DFT results

## PtAu3, thin (110)-oriented layer, film thickness ~8 Å, {100}-oriented with respect to the parent cubic axes, Cu in place of the outermost Au
DFT-LDA results
calculated band gap: 0.00 eV